α-cristobalite SiO$_{2}$(101) slab carrying 4.9 NH$_{2}$ per nm² of surface, Al atom (in C4H10AlO; bonded to O and C, and to 2 N of the surface) of the adsorbed product of the step N-H* + AlMe2(OiPr) → N-AlMe(OiPr)* + CH4, surface concentration Γ = 0.61 nm⁻² | r²SCAN+rVV10 (remark: one of several forms of this termination; the surface is metastable, as it has a lower form; the product may have lower forms) | bonded Al–O distance 1.74 Å | bonded Al–C distance 1.96 Å | shortest Al–N bond length to the surface 1.83 Å | d$_{max}$(Al–N) to the surface 2.05 Å | height relative to the topmost heavy atom of the surface before adsorption 0.8 Å